| Formula | Space group | Case | Theory | Result |
|---|---|---|---|---|
| NaBS2 | P2_1/c | - | DFT-PBEsol | minimum optical phonon frequency ω_min at the Γ point (imaginary modes negative) 14.55 1/cm |
| GaAl5P3As3 | P3m1 | - | GFN1-xTB (tight binding) | minimum optical phonon frequency ω_min at the Γ point (imaginary modes negative) 38.87 1/cm |
| Zr3Ge3N8 | Imm2 | - | r2SCAN+D3(BJ)-ATM | minimum optical phonon frequency ω_min at the Γ point (imaginary modes negative) 103.8 1/cm; average ε∞ 8.244; static refractive index n(0) averaged over directions 2.871 |
| PdTe2 | P-3m1 | - | r2SCAN+rVV10 | minimum optical phonon frequency ω_min at the Γ point (imaginary modes negative) 72.49 1/cm |
| HfGeO4 | Cmmm | biaxially strained by -1.6% in the (010) plane | DFT-PBEsol | minimum optical phonon frequency ω_min at the Γ point (imaginary modes negative) 99.91 1/cm; average ε∞ 4.588; static refractive index n(0) averaged over directions 2.142 |
| ZrVN2 | R-3m | - | DFT-PBEsol | minimum optical phonon frequency ω_min at the Γ point (imaginary modes negative) 162.9 1/cm |
| GaSe | - | 2D slab, biaxially strained in plane by +1.5% | DFT (r2SCAN) | minimum optical phonon frequency ω_min at the Γ point (imaginary modes negative) 57.29 1/cm |
| LiCuS | F-43m | external pressure of 4 GPa | PBEsol+U | minimum optical phonon frequency ω_min at the Γ point (imaginary modes negative) 205.4 1/cm; average ε∞ 6.387 |
| Nb2SeS | P-6m2 | - | PET-OMat-S (machine-learned potential) | minimum optical phonon frequency ω_min at the Γ point (imaginary modes negative) 141.7 1/cm |
| PbSiAs2 | R3m | -0.75% biaxial strain in the (0001) plane | PBE+D3(BJ) | minimum optical phonon frequency ω_min at the Γ point (imaginary modes negative) 40.29 1/cm |
| Mg2PCl | R3m | +2.4% biaxial strain in the (0001) plane, other dimensions held | DFT-PBE | minimum optical phonon frequency ω_min at the Γ point (imaginary modes negative) 73.39 1/cm |
| ordered KCl0.75Br0.25 | R-3m | (0001) plane strained biaxially by +3%, remaining dimensions unchanged | DFT-PBEsol | minimum optical phonon frequency ω_min at the Γ point (imaginary modes negative) 45.31 1/cm; average ε∞ 2.384 |
| BaSiN2 | R3m | - | PBE+D3(BJ) | minimum optical phonon frequency ω_min at the Γ point (imaginary modes negative) 119.2 1/cm |
| ordered W0.5Mo0.5S2 | - | 2D slab, uniaxially strained by +3.2% along a shortest lattice vector | r2SCAN+rVV10 | minimum optical phonon frequency ω_min at the Γ point (imaginary modes negative) 145.0 1/cm |
| antiperovskite Fe3GaN | - | - | DFT-PBE | minimum optical phonon frequency ω_min at the Γ point (imaginary modes negative) 137.4 1/cm |
| Ti7Nb2 | P-6m2 | - | PET-OMat-S (machine-learned potential) | minimum optical phonon frequency ω_min at the Γ point (imaginary modes negative) -88.95 1/cm |